DFT results

Mo(110)-(2×1)-O (θ = 1/2, 3-fold hollow sites), surface Mo atom (bonded to O and 10 Mo, and to S of the adsorbate; 1.1 Å below the adsorbate-free surface's top heavy atom) beside reacted H2S (split into SH (on Mo) and H (on Mo)), coverage 0.89 per nm² by r2SCAN on r2SCAN+rVV10 geometries (remark: other products may be lower) -> Bader charge of Mo (ground state) 0.53 e, Bader charge of Mo (with the core hole, counting its charge) 0.08 e